DFT results

Calculations on Tb2Sn2O7 in Fd-3m with HSE (remark: 4f levels left out) yield a calculated band gap of 4.54 eV. With r²SCAN, we obtain for Co3Ni in P4/mmm an electrons per atom (filled shells, Co 3d) of 7.7, a band centre from the Fermi level (filled shells, Co 3d) of -3.00 eV, an electrons per atom (filled shells, Ni 3d) of 8.8 and a band centre from the Fermi level (filled shells, Ni 3d) of -2.43 eV. Calculations on Er2MoO6 in C2/c with HSE (remark: 4f levels left out) yield a calculated band gap of 3.30 eV. Calculations on Mg2InSn3 in P4/mmm with r²SCAN yield an elastic constant (C11) of 69.4 GPa, an elastic constant (C12) of 33.8 GPa, an elastic constant (C13) of 39.1 GPa, an elastic constant (C33) of 51.4 GPa, an elastic constant (C44) of 7.4 GPa and an elastic constant (C66) of 5.2 GPa. Calculations on Pd2CuZn9 in P-1 with r²SCAN yield a plasma frequency of 7.39 eV, a rms Fermi velocity of 10.6 ×10⁵ m/s, a resistivity times mean free path of 10.0 ×10⁻¹⁶ Ω m², a lowest plasma frequency of 6.73 eV, a highest plasma frequency of 7.92 eV and a resistivity times mean free path along best axis of 9.18 ×10⁻¹⁶ Ω m². With r2SCAN+rVV10, we obtain for Sr8Bi5I in I-4 an elastic constant (C16) of 1.0 GPa. Calculations on C18H12Br2S4 in P21/c with r2SCAN+rVV10 yield an electron density of states mass of 2.3 m_e, an effective density of conduction states at 300 K of 8.5e+19 per cm³, a distance to the next conduction band of 0.00 eV, a hole mass of 2.7 m_e, a hole density of states mass of 4.3 m_e and an effective density of valence states at 300 K of 2.2e+20 per cm³. With r2SCAN + SOC, we obtain for CoTa2S5 in Cmcm a magnetic anisotropy constant of 0.40 MJ/m³ and a magnetic anisotropy energy of 0.39 meV per magnetic atom. With r²SCAN, we obtain for CaPt2AuO6 in Cmmm a states at Fermi level with spin-orbit coupling of 0.27 per eV per atom. With r²SCAN, we obtain for BaPt3In4 in R-3m a volume of 25.2 Å³ per atom. Calculations on Pu2ZnSi3 in Fmmm with r²SCAN yield an electrons per atom (filled shells, Si 3p) of 2.8 and a band centre from the Fermi level (filled shells, Si 3p) of -3.52 eV. Calculations on TiMnPt2Ga2 in P-3m1 with r²SCAN yield a mean Bader charge (Ti) of 1.41 e, a mean Bader charge (Mn) of 0.74 e, a mean Bader charge (Pt) of -1.48 e and a mean Bader charge (Ga) of 0.41 e. Calculations on HfSiSe in P4/nmm with r²SCAN yield a mean Bader basin volume (Hf) of 13.6 Å³, a mean Bader basin volume (Si) of 17.3 Å³ and a mean Bader basin volume (Se) of 27.0 Å³. Calculations on Cs2NaPuCl6 in I4/m with r2SCAN+U yield an energy of formation of -2.37 eV per atom. Measurements on Cs2NaPuCl6 (Fm-3m) find a formation enthalpy of -2294.2 kJ/mol (single crystal, 298.15 K). With HSE, we obtain for C7H7N3OS in P-1 a calculated least direct gap of 3.72 eV and a calculated band gap with spin-orbit coupling of 3.72 eV. With r²SCAN, we obtain for C15 CaPt2 an electrons per atom (filled shells, Pt 5d) of 9.2 and a band centre from the Fermi level (filled shells, Pt 5d) of -3.43 eV.